DFT (r2SCAN) gives V6C3N2 (space group No. 12) a ⟨d⟩ from the V site to its 5 NNs of 2.037 Å.